formula, system, functional, remark, minimum energy thermochemically required for the reaction at 0 K [eV]
gas-phase dissociative ionization e⁻ + TaCl4(NEtMe) → TaCl3(NEtMe) + Cl⁺ + 2 e⁻, -, ωB97M-V//ωB97X-D3(BJ), not checked against measurements, 16.69
the gas-phase dissociative ionization e⁻ + SiH3CH2SiH2Me → CH3SiH2CH2SiH2 + H⁺ + 2 e⁻, "parent molecule: 1,3-disilabutane", PBE0-D3(BJ)//ωB97X-D3(BJ), not checked against measurements, 17.32
gas-phase dissociative ionization e⁻ + Ru(allyl)(cod) → Ru(cod)⁺ + allyl + 2 e⁻, "cod: 1,5-cyclooctadiene", ωB97M-V//ωB97X-D3(BJ), not checked against measurements, 8.89
the gas-phase ion-pair formation e⁻ + HfF2Cl → HfFCl⁺ + F⁻ + e⁻, -, r2SCAN-D4//ωB97X-D3(BJ), not checked against measurements, 11.11
gas-phase EI fragmentation pathway GaBr3 + e⁻ → GaBr2 + Br⁺ + 2e⁻, -, PBE0-D3(BJ)//ωB97X-D3(BJ), not checked against measurements, 15.19
CoI⁻ + I dissociation channel of electron attachment to an isolated CoI2 molecule, -, PBE0-D3(BJ)//ωB97X-D3(BJ), not checked against measurements; a ground state's spin is unsure, 1.45
the gas-phase dissociative electron attachment e⁻ + NbO(OH)3 → Nb(OH)3⁻ + O, -, ωB97M-V//ωB97X-D3(BJ), not checked against measurements, 7.37
SOCl2⁻ + O dissociation channel of electron attachment to an isolated SO2Cl2 molecule, -, CCSD(T)//ωB97X-D3(BJ), not checked against measurements, 1.59
the gas-phase dissociative ionization e⁻ + RuCpEt(CO) → RuCp(CO) + C2H5⁺ + 2 e⁻, -, ωB97M-V//ωB97X-D3(BJ), not checked against measurements, 10.95
gas-phase dissociative ionization e⁻ + GeMeI → GeI + CH3⁺ + 2 e⁻, -, r2SCAN-D4//ωB97X-D3(BJ), not checked against measurements, 12.57
gas-phase EI fragmentation pathway SiH2(OH) + e⁻ → SiH(OH) + H⁺ + 2e⁻, -, r2SCAN-D4//ωB97X-D3(BJ), not checked against measurements, 16.21
the gas-phase dissociative electron attachment e⁻ + CF3CH=CHF → CF3CHCF⁻ + H, "parent molecule: (E)-1,3,3,3-tetrafluoropropene", CCSD(T)//ωB97X-D3(BJ), not checked against measurements, 2.48
electron-induced dipolar dissociation of gaseous TaOI into I⁻ and TaO⁺, -, CCSD(T)//ωB97X-D3(BJ), not checked against measurements; a ground state's spin is unsure, 7.78
gas-phase electron-impact dissociative ionization e + Ir(O)H2 → Ir(O)H⁺ + H + 2e, -, B2GP-PLYP-D3(BJ)//ωB97X-D3(BJ), not checked against measurements, 12.32
gas-phase electron-impact dissociative ionization e + AlH2(NiPr2) → AlH2⁺ + NiPr2 + 2e, -, ωB97M-V//ωB97X-D3(BJ), not checked against measurements, 11.02
gas-phase dissociative ionization e⁻ + c-C5HF7 → C5HF6⁺ (SMILES F[C]1C(F)=CC(F)(F)C1(F)F) + F + 2 e⁻, "parent molecule: 1,3,3,4,4,5,5-heptafluorocyclopentene", r2SCAN-D4//ωB97X-D3(BJ), -, 13.19
gas-phase dissociative ionization e⁻ + ScCl2(OiPr) → ScCl(OiPr) + Cl⁺ + 2 e⁻, -, PBE0-D3(BJ)//ωB97X-D3(BJ), not checked against measurements, 18.17
the gas-phase dissociative electron attachment e⁻ + OsCl → Os + Cl⁻, -, PBE0-D3(BJ)//ωB97X-D3(BJ), "not checked against measurements; includes a large, rough spin-orbit shift", 0.21
electron-induced dipolar dissociation of gaseous ReBr2 into Br⁻ and ReBr⁺, -, r2SCAN-D4//ωB97X-D3(BJ), not checked against measurements, 8.44
gas-phase electron-impact dissociative ionization e + Ru(CO)4(PF3) → Ru(CO)4⁺ + PF3 + 2e, -, B2GP-PLYP-D3(BJ)//ωB97X-D3(BJ), not checked against measurements, 9.37
the gas-phase dissociative electron attachment e⁻ + InCl(NMe2) → In(NMe2)⁻ + Cl, -, ωB97M-V//ωB97X-D3(BJ), not checked against measurements, 2.35
production of CF3⁻ plus Si(CF3)2 by dissociative attachment of a free electron to vapor-phase Si(CF3)3, -, PBE0-D3(BJ)//ωB97X-D3(BJ), not checked against measurements, 0.88
the gas-phase dissociative electron attachment e⁻ + SiCpMe → SiCp + CH3⁻, -, CCSD(T)//ωB97X-D3(BJ), not checked against measurements, 2.90
gas-phase reaction e + C(OH) → C⁺ + OH + 2e, -, r2SCAN-D4//ωB97X-D3(BJ), not checked against measurements, 17.22
gas-phase ion-pair formation e⁻ + PCl2(NEtMe) → PCl(NEtMe)⁺ + Cl⁻ + e⁻, -, B2GP-PLYP-D3(BJ)//ωB97X-D3(BJ), not checked against measurements, 6.39
the gas-phase dissociative ionization e⁻ + HfCl3(OSiMe3) → HfCl2(OSiMe3)⁺ (rearranged) + Cl + 2 e⁻, -, r2SCAN-D4//ωB97X-D3(BJ), not checked against measurements, 11.78
dissociative electron attachment to gas-phase SeO2(OH)2 giving SeO(OH)2⁻ (a weakly bound complex of fragments) + O, -, ωB97M-V//ωB97X-D3(BJ), not checked against measurements, 0.59
gas-phase ion-pair formation e⁻ + SnMe3(acac) → SnMe3⁺ + acac⁻ + e⁻, acac: acetylacetonato, ωB97M-V//ωB97X-D3(BJ), not checked against measurements, 6.87
gas-phase dissociative ionization e⁻ + ZrCl(OEt) → Zr(OEt) + Cl⁺ + 2 e⁻, -, PBE0-D3(BJ)//ωB97X-D3(BJ), not checked against measurements; a ground state's spin is unsure, 18.29
gas-phase dissociative electron attachment e⁻ + HfCl3(NMe2) → HfCl3 + NMe2⁻, -, ωB97M-V//ωB97X-D3(BJ), not checked against measurements, 3.74
gas-phase electron-impact dissociative ionization e + SnOBr → SnO⁺ + Br + 2e, -, B2GP-PLYP-D3(BJ)//ωB97X-D3(BJ), not checked against measurements, 10.92
gas-phase dissociative ionization e⁻ + BCpCl2 → BCl2⁺ + Cp + 2 e⁻, -, B2GP-PLYP-D3(BJ)//ωB97X-D3(BJ), not checked against measurements, 10.95